PET-OMat-S (machine-learned potential) run on hexagonal ordered Ta0.5Nb0.5Co2 [P-6m2, #187], +0.8% biaxial strain parallel to (0001) finished: average volume per atom = 12.8 Å³/atom